First-principles data

Task: estimate the r2SCAN result for B4 MgS.
Answer: shear modulus (VRH average) 21.07 GPa, VRH Young's modulus 56.69 GPa, C11 91.97 GPa, C12 50.92 GPa and C13 43.50 GPa

Task: estimate the WC result for CdMgTe6Zn4 in No. 156.
Answer: ΔE_f -0.4 eV per atom

Q: What does GAM give for BaYBi in I4/mmm?
A: The ΔE_f is -0.4 eV per atom.

Task: estimate the PBEsol+DMFT result for Br2I4NbTl2 in No. 139 (on the lattice of Cs2NbBr2I4).
Answer: maximum long-time d-shell magnetic moment in the paramagnetic phase 0.972 μ_B and highest instantaneous on-site magnetic moment of the d electrons 1.724 μ_B